First-principles data

monoclinic NbCdI4 in C2/m by rVV10 (remark: doubtful: the cells may be in different spin or electronic states, so their differences needn't come from the stated change; without LO-TO splitting) => top zone-centre optical mode 197 cm^-1
černýite (Cu2CdSnS4), ε_[100] = +3.6%, uniaxial by PET-MAD-S 1.6 (machine-learned potential) (remark: without LO-TO splitting) => top zone-centre optical mode 327 cm^-1
orthorhombic La3GaO6 in Cmc21, at 12 gigapascals by DFT (PBEsol) (remark: without LO-TO splitting) => top zone-centre optical mode 667 cm^-1
orthorhombic KGeNO in Pmmn by MACE-MPA-0 (machine-learned potential) (remark: without LO-TO splitting) => top zone-centre optical mode 611 cm^-1
hexagonal KNbS2 in P-6m2 by MACE-MPA-0+D3(BJ) (machine-learned potential) (remark: without LO-TO splitting) => top zone-centre optical mode 400 cm^-1
CdGa4Sb4Te in R3m by PET-OMAD-S (machine-learned potential) (remark: without LO-TO splitting) => top zone-centre optical mode 213 cm^-1
tetragonal Ir5Cd in P4/mmm by DFT (PBEsol) (remark: without LO-TO splitting) => top zone-centre optical mode 200 cm^-1
trigonal ordered CrS1.5Se0.5 in P3m1 by LDA+U (remark: without LO-TO splitting) => top zone-centre optical mode 516 cm^-1
ReAlSn in P4/nmm by DFT (PBEsol) (remark: without LO-TO splitting) => top zone-centre optical mode 402 cm^-1
monoclinic K2TeBr4I2 in C2/m by PET-OMAD-S+D3(BJ) (machine-learned potential) (remark: without LO-TO splitting) => top zone-centre optical mode 199 cm^-1
orthorhombic TiTaAgAl in Pmmm by DFT (PBEsol) (remark: doubtful: it relaxed to a cell whose proportions differ from the given one's by over 8%; without LO-TO splitting) => top zone-centre optical mode 309 cm^-1
rhombohedral CuPtF6 in R-3, ε_[0001] = +2%, uniaxial by SevenNet-0 (machine-learned potential) (remark: without LO-TO splitting) => top zone-centre optical mode 514 cm^-1
RuAl5 in Pmmm by MACE-MPA-0 (machine-learned potential) (remark: without LO-TO splitting) => top zone-centre optical mode 394 cm^-1
tetragonal Ba3Lu2O7 in I4/mmm, at 3 gigapascals by PET-MAD-S 1.6 (machine-learned potential) (remark: without LO-TO splitting) => top zone-centre optical mode 587 cm^-1
monoclinic LaYSc2Au4In4 in C2/m by PET-OMAD-S (machine-learned potential) (remark: without LO-TO splitting) => top zone-centre optical mode 194 cm^-1
In2Ga2AsP2Sb in P2, +2% biaxial strain in the (100) plane by MACE-MPA-0 (machine-learned potential) (remark: without LO-TO splitting) => top zone-centre optical mode 304 cm^-1